PET-MAD-S 1.6 (machine-learned potential) predicts that ThLi2K2O4 in C2/m ((001) plane strained biaxially by -1.5%) has a ΔE vs. the undeformed cell of 2.399 meV/atom and a half-trace of the in-plane stress tensor (compression negative) of -1.655 GPa.